Simulation summary

Compound	Space group	Case	Method	Remark	Result
Hf on Si's site near the interface of monoclinic HfO2(001) on amorphous SiO2	-	z = 2.6 Å into a-SiO$_{2}$ (z = 0 at interface 2), bonding neighbors: 4 O	TASK	one site in one model; includes a wider rearrangement of the stack; involves a charge at which the stack's own anions bond to each other; its depth differs with its charge; the same calculation in HSE06 missed its lab check	height of the +2/0 charge-state transition level above the valence band maximum of monoclinic HfO$_{2}$ 0.53 eV
Bi_4 cluster on the clean wurtzite ZnO(10$\bar{1}$0) surface	-	lowest-energy structure found, unreacted with the surface	DFT-PBEsol	the same calculation in r2SCAN+rVV10 missed its lab check	E$_{b}$ = [n E$_{adatom}$/slab − E$_{cluster}$/slab − (n − 1) E$_{slab}$]/n 1.12 eV; ΔE for detaching one adatom to infinite separation on the surface 1.73 eV; average binding energy per atom of the supported cluster, free-atom reference (positive = bound) 2.77 eV; energy required to break up into separate 2- and 2-atom clusters on the surface 1.11 eV
the reaction Ru(hfac)2(CO)2* → Ru(hfac)(CO)2* + hfac* on Ru(0001) precovered with 3.8 NH per nm²	-	1.59 nm² cell, hfac: hexafluoroacetylacetonate	harmonic transition-state theory on rev-vdW-DF2	this method missed its lab check on clean surfaces' barriers; any barrier to entering the layer is left out; DFT didn't follow the whole path; may be too fast, as any rise to the separated fragments isn't counted	log10 of the unblocked reaction probability per gas-surface encounter at 300 °C (no blocking by the layer) 0.0
ZnMgSe$_{2}$	P$\bar{4}$m2	Mo$_\text{Zn}$, ordered alloy, under the most favorable growth conditions for the defect, Δμ_Mo = 0 eV and Δμ_Zn = -0.53 eV relative to the elemental phases	r2SCAN+rVV10 with HSE06 band edges	an unsure finite-size correction; not checked against measurements	E$_{form}$ at the VBM (q = +3) 0.46 eV
amorphous InZnO_x (In/Zn = 1/2)	-	O atom (neighbours Zn at 1.91 Å (which has 4 O), Zn at 2.00 Å (5 O), In at 2.11 Å (6 O), Zn at 2.40 Å (5 O)), no defects, quench #3, broadening = 1 eV, energy calibrated to expt. ZnO peak	r2SCAN with a full core hole	such values missed their lab check; a learned potential made the glass	onset energy of the oxygen K-edge NEXAFS spectrum at the 0.25 Mb level 531.88 eV; intensity-weighted mean energy of the O K-edge absorption (528–548 eV) 538.31 eV; 1st peak energy in O K-XANES (of 2 peaks) 534.2 eV; O K-edge absorption peak energy (2nd of 2 peaks) 539.6 eV
rhenium (Re)	P6$_{3}$/mmc	stretched along [0001], otherwise unconstrained	DFT-r2SCAN	in r2SCAN the structure is unstable, or nearly so, even before it's strained	E (small strain) 595 GPa
Ge–Ge bond cleavage in the SiGe cluster model Ge(SiH$_{3}$)$_{2}$(OH)-GeH$_{3}$ by HF$_{2}$⁻ in aqueous solution	-	1 M etchant, +3 explicit H2O, direct reaction, no adduct formed	LC-ωPBE-D3(BJ)/SMD//B3LYP-D4	this method missed its lab check; ωB97M-V's barriers for Ge and SiGe are far above those from measured etch rates	log10 of the Eyring rate constant per bond (s⁻¹) at 25 °C and 1 M etchant -13.0
α-cristobalite SiO$_{2}$(101) surface with 4.9 single silanol groups/nm²	-	reaction O-SiH(NMe2)(OH)* + H2O → O-SiH(OH)2* + HNMe2 (co-reactant's ligand exchange; following O-H* + SiH(NMe2)3 → O-SiH(NMe2)2* + HNMe2 and then O-SiH(NMe2)2* + H2O → O-SiH(NMe2)(OH)* + HNMe2; the grafted Si is bonded to one O of the surface), slab area 1.63 nm² per cell	rev-vdW-DF2//r2SCAN+rVV10	r2SCAN+rVV10 missed its lab check on barriers; a higher saddle may lie on the way; the path ends above the lowest product, and the step's own rise may be far lower	overall barrier for reaction and desorption, taken as the largest uphill energy difference from any earlier to any later state 0.92 eV
a free-standing (100) film of 6 cation layers cut from antipolar orthorhombic (Pbca) HfO2	-	indexed on a 10.0 × 5.2 × 5.0 Å cell, with 1 × (O replaced by 2 F) on each face per 26 Å² cell	one-shot HSE06 on r2SCAN+rVV10 orbitals and geometries	not checked against measurements; the bare film is only metastable	ΔE per O → 2 F exchange vs. the bare slab (HF in, H$_{2}$O out, negative if favorable) -2.506 eV; IE shift vs. bare film (from bulk E$_{v}$, avg. of both faces) 1.23 eV
initially bare (1$\bar{1}$02) surface of α-Al$_{2}$O$_{3}$ after O → 2 Br exchange at 0.8 O sites per nm²	-	1.22 nm^2 surface supercell	RPBE//r2SCAN+rVV10	-	surface-modification-induced change in vacuum level relative to the electrostatic potential at the slab center 0.88 eV
encounter complex of the gas-phase O transfer Ru(CO)$_{3}$ + N$_{2}$O → RuO(CO)$_{3}$ + N$_{2}$	-	multiplicity = 1	ωB97M-V//ωB97X-D3(BJ)	not checked against measurements	H$_{rel}$ (298 K, separated reactants as zero) -77.6 kJ/mol
CHC adsorbed on Rh(111) with an C precoverage of 4.0 nm⁻²	-	cell cross-section 1.01 nm^2	optB88-vdW//rev-vdW-DF2	the same calculation in rev-vdW-DF2 missed its lab check on clean surfaces	energy of formation from CH$_{4}$(g) and H$_{2}$(g) 3.05 eV; change in E$_{ads}$ with respect to the pristine surface (positive = less strongly bound) 0.48 eV
SiO2 on Si(001) under 1.5% biaxial compression	-	O atom (bonded to 2 Si at 1.61 to 1.63 Å with an angle of 140°; 1.6 Å from the defect's centre; 2.9 Å into the amorphous SiO2 from the interface) at a Si dangling bond (backed by three O) (charge 0; spin moment 1 μB; 3.3 Å into the amorphous SiO2 from the interface) in a stack	DFT-HSE06	one small model of the interface	O IAO charge (ground state) -0.91 e
a Ge dangling bond (backed by three Ge) near the interface of GeO2 on Ge(001)	-	1.5 Å into the Ge from interface 2, total charge 0, reaction: Ge-H + H2O → Ge-OH + H2	r2SCAN + harmonic transition-state theory	one path at one site in one model; the products have a lower arrangement; only H's modes are counted; no tunnelling; not checked against measurements	factor by which the reverse reaction is faster with hydrogen than with deuterium at 125 °C 2.5; factor by which the reverse reaction is faster with hydrogen than with deuterium at 400 °C 2.3
Al$_{2}$O$_{3}$/GaN(0001) interface	-	O atom (bonded to 3 Al at 1.85 to 1.89 Å; 2.8 Å from the defect's centre; 3.5 Å into the amorphous Al2O3 from the interface at the N face (000-1) of GaN) at interstitial H (charge +1; 5.3 Å into the amorphous Al2O3 from the interface at the N face (000-1) of GaN) in a stack	DFT-HSE06	one small model of the interface; the glass has partly ordered; includes a wider rearrangement of the stack	O IAO charge (ground state) -0.87 e
the reaction Si3H8* → SiH3SiHSiH3* + H* on Si-terminated TaSi2(10-12) precovered with 11.8 Si per nm²	-	1.53 nm² cell	RPBE//rev-vdW-DF2	it binds differently on the clean surface	change in apparent activation energy relative to the clean surface, both measured from the gas phase 0.78 eV